Computed values

Compound & Symmetry & Case & Functional & Remark & Isotropic ¹⁷O hyperfine coupling a [MHz] & Axial ¹⁷O hyperfine coupling b (A∥ = a + 2b) [MHz] & Quadrupole coupling eQVzz/h of ¹⁷O [MHz] & Net spin on the atom (in its Voronoi cell) [electrons] \\
\hline
HfZrO$_{4}$ & Pc, monoclinic & (Ti$_\text{Hf}$ + C$_\text{O}$) complex, polar orthorhombic phase, Hf and Zr in alternate (001) planes, charge -1, spin 1/2, on the O site with 2 Hf and 1 Zr at a mean 2.11 Å, about C1 symmetry, nucleus: O with 1 Hf at 2.07 Å, 2 Zr at 2.08 to 2.19 Å and 1 Ti at 2.42 Å, 2.79 Å from the atom with the most spin & PBEsol on HSE06 geometries & this charge is never the stable one & -16.7 & -4.77 & -1.51 & 0.036 \\
β-Ga2O3 & C2/m & Mg on Ga's site next to interstitial Ga, charge +1, spin 1/2, on the Ga site with 6 O at a mean 2.00 Å, about C1 symmetry, nucleus: O with 3 Ga at 1.82 to 1.84 Å, 1.82 Å from the atom with the most spin & DD-PBE0 on HSE06 geometries & this charge is never the stable one & -88.5 & -8.09 & 6.19 & 0.057 \\
C-type Y$_{2}$O$_{3}$ & - & (Si$_\text{Y}$ + Ca$_\text{Y}$) complex, charge -1, spin 1/2, on the Y site with 6 O at a mean 2.28 Å and the Y site with 6 O at a mean 2.28 Å, about C1 symmetry, nucleus: O with 1 Si at 1.66 Å and 3 Y at 2.52 to 2.68 Å, 2.66 Å from the atom with the most spin & DD-PBE0 on HSE06 geometries & this charge is never the stable one & -33.9 & -1.92 & -4.02 & 0.051 \\
hexagonal La$_{2}$O$_{3}$ & - & Mn$_\text{La}$, charge 0, spin 2, about C1 symmetry, nucleus: O with 1 Mn at 1.89 Å and 3 La at 2.41 to 2.53 Å, 1.89 Å from the atom with the most spin, mean of 2 alike & DD-PBE0 on HSE06 geometries & - & -0.32 & 2.42 & -2.86 & 0.039 \\